DFT-r2SCAN run on GaBiSe4 (Cmmm) finished: ρ_calc = 6.042 g/cm³, mean nearest-neighbour distance = 2.599 Å, lattice parameter along the a axis = 8.863 Å, unit-cell parameter b = 8.896 Å, c-axis length = 4.145 Å, average distance from the Se site to its 3 nearest neighbors = 2.707 Å
DFT-r2SCAN run on BaRh2Sn2 (I4/mmm) finished: ρ_calc = 7.933 g/cm³, mean nearest-neighbour distance = 2.805 Å, lattice parameter along the a axis = 4.485 Å, c-axis length = 12.09 Å, average distance from the Rh site to its 4 nearest neighbors = 2.608 Å
DFT-r2SCAN run on ScPdGa (P-6m2) finished: ρ_calc = 7.047 g/cm³, mean nearest-neighbour distance = 2.671 Å, lattice parameter along the a axis = 4.365 Å, c-axis length = 3.158 Å, average distance from the Pd site to its 3 nearest neighbors = 2.520 Å
DFT-r2SCAN run on ordered Sr0.5Ca0.5S3 (P-4) finished: ρ_calc = 3.083 g/cm³, mean nearest-neighbour distance = 2.318 Å, lattice parameter along the a axis = 6.676 Å, c-axis length = 3.868 Å, average distance from Sr to its 12 nearest neighbors = 3.245 Å, average distance from Ca to its 12 nearest neighbors = 3.176 Å
DFT-r2SCAN run on K2AuBr2Cl2 (Cmmm) finished: ρ_calc = 3.796 g/cm³, mean nearest-neighbour distance = 2.705 Å, lattice parameter along the a axis = 9.857 Å, unit-cell parameter b = 10.78 Å, c-axis length = 4.166 Å, mean Br NN distance = 2.585 Å
DFT-r2SCAN run on SrBrCl (F-43m) finished: ρ_calc = 3.597 g/cm³, mean nearest-neighbour distance = 3.122 Å, average distance from Cl to its 4 nearest neighbors = 3.122 Å, average distance from Br to its 4 nearest neighbors = 3.122 Å
DFT-r2SCAN run on MoCrN (P4/nmm) finished: ρ_calc = 8.486 g/cm³, mean nearest-neighbour distance = 2.030 Å, lattice parameter along the a axis = 2.953 Å, c-axis length = 7.267 Å, average distance from the Mo site to its 5 nearest neighbors = 2.146 Å
DFT-r2SCAN run on cubic Li3Sb, +1% biaxial strain in the (001) plane finished: ρ_calc = 3.363 g/cm³, mean nearest-neighbour distance = 2.839 Å, shortest Sb nearest-neighbour distance = 2.839 Å, maximum first-shell bond length around antimony = 2.839 Å, ε⊥ (normal to the (001) plane) = -0.928 %; vs observed: unstrained Li3Sb (β, Fm-3m): density = 3.29 g/cm³
DFT-PBEsol run on CuSnSb (P3m1) finished: ρ_calc = 7.600 g/cm³, mean nearest-neighbour distance = 2.612 Å, lattice parameter along the a axis = 4.004 Å, c-axis length = 4.785 Å, average distance from the Cu site to its 6 nearest neighbors = 2.625 Å
DFT-PBEsol run on GdPd2In (Fm-3m), +1% biaxial strain in the (001) plane finished: ρ_calc = 10.50 g/cm³, mean nearest-neighbour distance = 2.921 Å, shortest In nearest-neighbour distance = 2.921 Å, maximum first-shell bond length around indium = 2.921 Å, ε⊥ (normal to the (001) plane) = -1.326 %
DFT-r2SCAN run on ZnTiN2 (I-42d) finished: ρ_calc = 4.906 g/cm³, mean nearest-neighbour distance = 1.952 Å, lattice parameter along the a axis = 4.576 Å, c-axis length = 9.132 Å, average distance from the Ti site to its 4 nearest neighbors = 1.922 Å
DFT-r2SCAN run on CsBeAs (C2/m) finished: ρ_calc = 4.101 g/cm³, mean nearest-neighbour distance = 2.661 Å, lattice parameter along the a axis = 14.15 Å, unit-cell parameter b = 3.876 Å, c-axis length = 6.695 Å, ∠(a, c) of the conventional cell = 107.0 deg
DFT-r2SCAN run on BeZnSe2 (P-4m2) finished: ρ_calc = 4.850 g/cm³, mean nearest-neighbour distance = 2.309 Å, lattice parameter along the a axis = 3.815 Å, c-axis length = 5.465 Å, shortest Zn–X distance (X any atom) = 2.429 Å
DFT-r2SCAN run on CsZnScF6 (P312) finished: ρ_calc = 3.526 g/cm³, mean nearest-neighbour distance = 2.136 Å, lattice parameter along the a axis = 5.488 Å, c-axis length = 6.450 Å, average distance from the Sc site to its 6 nearest neighbors = 2.025 Å
DFT-r2SCAN run on SrAlGaTe4 (I222) finished: ρ_calc = 4.892 g/cm³, mean nearest-neighbour distance = 2.762 Å, lattice parameter along the a axis = 6.725 Å, unit-cell parameter b = 8.348 Å, c-axis length = 8.401 Å, average distance from Al to its 4 nearest neighbors = 2.634 Å
HSE06+D3 run on cubic SrCl2 finished: ρ_calc = 3.108 g/cm³, mean nearest-neighbour distance = 3.019 Å, lattice parameter along the a axis = 6.971 Å, average distance from the Cl site to its 3 nearest neighbors = 3.019 Å; vs observed: density = 3.052 g/cm³ (fluorite, 300 K, X-ray), a = 6.98 Å (C1 (fluorite or antifluorite type))